DFT results

compound  space group  case  theory  result
CdSnSe2  P4mm, No. 99  lattice fixed to that of CdSnS2  r2SCAN+rVV10  D(E) averaged from about 0.2 eV below to about 0.2 eV above E_F 0.192 states/eV per atom; Fermi-surface average of v_F 3.806 10⁵ m/s
AgLu2Ge2  P4/mbm, No. 127  -  r2SCAN  D(E) averaged from about 0.2 eV below to about 0.2 eV above E_F 0.412 states/eV per atom